First-principles data

Q: What does MACE-MPA-0 (machine-learned potential) give for GaO₃Sc (space group R3̄c)?
A: The bulk modulus is 135 GPa.